Computed values

Au3Ag2Cu2Sn2 (space group P3m1) / MS2 (remark: doubtful: it includes the strain energy of another functional's geometry) / formation energy per atom: -0.04 eV per atom